Calculated properties

The neutral O vacancy in Zn₂SiO₄-II (28-atom supercell, referenced to the pure elements) was studied in SevenNet-l3i5 (machine-learned potential), where its formation energy equals 5.18 eV.

Within PET-MAD-S 1.6 (machine-learned potential), the neutral Te vacancy (site 2 of 6) in Ge₃Bi₂Te₆ [Cm] (33-atom supercell, referenced to the pure elements) (remark: doubtful: it includes the strain energy of another functional's geometry) is found to have a formation energy of 1.62 eV.

The neutral Cs vacancy in alpha-CsCl (32-atom host supercell, Cl-rich regime) was studied in PBE (remark: doubtful: it includes the strain energy of another functional's geometry), where its formation energy equals 0.52 eV.

Within PBEsol, the neutral O vacancy in 2H delafossite AuAlO₂ (32-atom supercell, referenced to the pure elements) (remark: doubtful) is found to have a formation energy of 4.12 eV.

The neutral O interstitial in Fe₂Co₃Ni₃ [P-4m2] (32-atom supercell, referenced to the pure elements) was studied in LDA, where its formation energy equals -0.34 eV.

The neutral Se vacancy (site 3 of 3) in β-Ga₂Se₃ [Cc] (30-atom host supercell, Se-rich regime) was studied in PBE, where its formation energy equals 2.47 eV.

Within PBE+rVV10L, the neutral Sn vacancy in SnReS₄ [P-6m2] (24-atom supercell, referenced to the pure elements) (remark: doubtful: it includes the strain energy of another functional's geometry) is found to have a formation energy of 2.77 eV.

A neutral C vacancy (next to 3 Hf and 1 Si) in HfSiC2 [Cmc21] (under +1.5% of biaxial strain in the (10-10) plane (on the ordered crystal's own axes), 32-atom cell, from the pure elements) was studied in SevenNet-l3i5+D3(BJ) (machine-learned potential), where its formation energy equals 0.31 eV.

The neutral Te vacancy (site 4 of 4) in SnGe₄STe₄ [Cm] (30-atom supercell, referenced to the pure elements) was studied in PET-OMAD-S (machine-learned potential), where its formation energy equals 1.68 eV.

The neutral Cu interstitial in TaSnSe₄ [P-3m1] (24-atom supercell, referenced to the pure elements) was studied in PBE+D3(BJ), where its formation energy equals 0.48 eV.

Within r2SCAN, a neutral Al-on-Ga antisite in GaAl₂ [C2/c] (36-atom host supercell, Ga-rich regime) (remark: doubtful: it includes the strain energy of another functional's geometry) is found to have a formation energy of -0.28 eV.

Within PBEsol, a neutral Se-on-In antisite in Ag2InGaSe4 [C2] (under +2.4% of biaxial strain in the (110) plane, 32-atom cell, from the pure elements) is found to have a formation energy of 2.62 eV.

A neutral Mg-on-Sn antisite (6-fold site) in Mg₂Sn₂As₃ [R3m] (28-atom supercell, referenced to the pure elements) was studied in r2SCAN (remark: doubtful: it includes the strain energy of another functional's geometry), where its formation energy equals -1.24 eV.

A neutral Se-on-Te antisite (site 1 of 3) in ordered MoSe₀.₅Te₁.₅ [P3m1] (24-atom supercell, referenced to the pure elements) was studied in vdW-DF-cx (remark: doubtful: it includes the strain energy of another functional's geometry), where its formation energy equals -0.57 eV.

Within PET-OMat-S (machine-learned potential), the neutral Ga vacancy (next to 3 C and 1 O) in Ga₂CO [P3m1] (36-atom supercell, referenced to the pure elements) is found to have a formation energy of 4.80 eV.

Within MACE-MPA-0 (machine-learned potential), a neutral Ge-on-C antisite (site 3 of 4) in GeSi₄C₄Sn [Cm] (30-atom supercell, referenced to the pure elements) is found to have a formation energy of 3.02 eV.

A neutral S vacancy (next to 3 Cd and 1 Zn) in CdZnS2 [R3m] (28-atom cell, from the pure elements) was studied in PET-MAD-S 1.6 (machine-learned potential), where its formation energy equals 2.18 eV.

Within r2SCAN, a neutral Ta vacancy in TaMoN2 [P-3m1] (36-atom cell, from the pure elements) is found to have a formation energy of 1.29 eV.

Within r2SCAN, a neutral Pt-on-Fe antisite (site 3 of 6) in Fe9CoPt2 [P2/m] (24-atom cell, from the pure elements) is found to have a formation energy of -0.15 eV.

The neutral O vacancy in GeO₂ [I4₁/amd] (30-atom host supercell, Ge-rich regime) was studied in PBE, where its formation energy equals 1.73 eV.

A neutral Ba vacancy in BaZrO3 [I4/mcm] (30-atom cell, from the pure elements) was studied in PBE, where its formation energy equals 8.34 eV.

A neutral Ga-on-In antisite in InGaS₃ [R32] (30-atom supercell, referenced to the pure elements) was studied in PBE, where its formation energy equals 0.13 eV.

A neutral Nb vacancy in 1T-NbS2 [P-3m1] (under +1% of biaxial strain in the (0001) plane, 27-atom cell, Nb-rich) was studied in PET-OMAD-S (machine-learned potential) (remark: doubtful: it includes the strain energy of another functional's geometry), where its formation energy equals 4.51 eV.

The neutral Al vacancy (6-fold site) in YSc₂Al₃N₆ [Cm] (24-atom supercell, referenced to the pure elements) was studied in PBE, where its formation energy equals 5.24 eV.

The neutral N vacancy (next to 1 Al and 3 Ga) in ordered Ga₀.₅Al₀.₅N [P3m1] ((0001) biaxial strain ε = +0.5%, 36-atom cell, relative to the pure elements) was studied in PBEsol, where its formation energy equals 4.37 eV.

Within PET-OMat-S (machine-learned potential), the neutral Zn vacancy in NaZnAs [P4/nmm] (24-atom supercell, referenced to the pure elements) is found to have a formation energy of 1.24 eV.

Within AM05, the neutral N vacancy (site 1 of 4) in Hf₈N₅ [P-4m2] (26-atom host supercell, Hf-rich regime) (remark: doubtful: it includes the strain energy of another functional's geometry) is found to have a formation energy of 0.14 eV.

Within MACE-MPA-0 (machine-learned potential), a neutral Pd-on-Al antisite (site 3 of 3) in PdZnAl₆ [Pmmm] (32-atom supercell, referenced to the pure elements) is found to have a formation energy of -1.36 eV.

A neutral Se vacancy (site 3 of 3) in HfSSe [Cm] (27-atom cell, from the pure elements) was studied in PET-MAD-S 1.6 (machine-learned potential) (remark: doubtful: it includes the strain energy of another functional's geometry), where its formation energy equals 3.09 eV.

Within PBE+D3, the neutral Li vacancy (next to 1 Bi, 10 Li and 3 Sb) in Li₆SbBi [R-3m] (32-atom supercell under -0.5% (0001) biaxial strain ({111} of the parent cubic lattice), pure-element chemical potentials) (remark: doubtful: it includes the strain energy of another functional's geometry) is found to have a formation energy of 1.02 eV.

The neutral O vacancy (site 1 of 4) in LiGeNbO₅ [Pnma] (32-atom supercell, referenced to the pure elements) was studied in PBEsol (remark: doubtful: it includes the strain energy of another functional's geometry), where its formation energy equals 3.46 eV.

A neutral C-on-Si antisite (next to 4 Si) in Si7C [P-43m] (32-atom cell, Si-rich) was studied in PBE, where its formation energy equals -0.67 eV.